Calculated properties

According to r2SCAN with HSE06 band edges, a Po interstitial in LaHPo (P-6m2, no. 187) (at the defect's most favorable μ limit) (remark: further charges may be stable) has a formation energy ΔE_f with the Fermi level at the center of the bandgap of 6.21 eV.

At the r²SCAN level, the (010) surface of Ca5As4P4 (C2/m, no. 12) (Ca-terminated, with CaAs2 beneath) shows a mean of the two principal surface stresses (tension positive) of 0.3 N/m.

According to r²SCAN, the (100) surface of half-Heusler NiYSb (terminated by half a plane of Ni, with YSb beneath, from the bulk band edges) has a VBM depth below vacuum of 3.70 eV.

At the r²SCAN level, a neutral missing Zn atom in zinc tantalum oxide ZnTa2O6 (P4_2/mnm, no. 136) (in the zinc-rich limit) shows a defect formation energy of 6.07 eV.

According to r²SCAN, copper dissolved at low concentration in scandium cobalt carbide ScCo3C (Pm-3m, no. 221) (remark: it replaces Co) has a dissolution energy at saturation of 0.74 eV and a volume change of 3.9 Å³ per solute atom.

According to r²SCAN, the (011) surface of K3GeO3(NH2) (P-1) (ending in H over K, from the bulk band edges) has an EA of -0.16 eV.

According to r2SCAN+rVV10, the (210) surface of potassium gold oxide K3AuO (Pm-3m, no. 221) (terminated by half a plane of KAu, with K2O beneath) has a filled surface-state level above E_v of 0.16 eV and a mean of the two principal surface stresses (tension positive) of 0.2 N/m.

According to r²SCAN, the (100) surface of cubic Laves phase Ir2La (terminated by half a plane of La, with 2 Ir beneath) has an outward relaxation of surface La atoms relative to the slab center of -0.20 angstrom.